FeCo<sub>3</sub>S<sub>8</sub> [R-3, rhombohedral], +1% biaxial strain parallel to (0001) by HSEsol => highest spin magnetic moment among all atomic sites 1.050 Bohr magnetons
NiO (nickel(II) oxide) [R-3m, rhombohedral] by PW91+U => highest spin magnetic moment among all atomic sites 1.723 Bohr magnetons; vs measured: ordered moment = 2 μB (rhombohedral, for Ni, neutron diffraction)
LiEuRh [Pnma, orthorhombic] by PBE+U => highest spin magnetic moment among all atomic sites 6.730 Bohr magnetons
MgMnSe<sub>2</sub> [Cm, monoclinic], +0.5% biaxial strain parallel to (001) by GGA-PBE => highest spin magnetic moment among all atomic sites 4.349 Bohr magnetons, elastic strain energy 0.227 meV/atom, average in-plane normal stress (+ tensile, − compressive) 0.298 GPa
hcp Tm [P63/mmc], -1.5% biaxial strain in the (0001) plane by DFT-LDA => highest spin magnetic moment among all atomic sites 1.178 Bohr magnetons, elastic strain energy 3.328 meV/atom, average in-plane normal stress (+ tensile, − compressive) -1.247 GPa; vs measured: unstrained Tm (hexagonal, P63/mmc): ordered moment = 7 μB (for Tm, neutron diffraction)
Ti<sub>10</sub>CoHg<sub>6</sub> [P-31m, trigonal] by GGA-PBE => highest spin magnetic moment among all atomic sites 0.000 Bohr magnetons
MgMnS2 [P-4m2] by TPSS => highest spin magnetic moment among all atomic sites 4.182 Bohr magnetons
Mn2PCl [P-6m2] by GGA-PBE => highest spin magnetic moment among all atomic sites 3.571 Bohr magnetons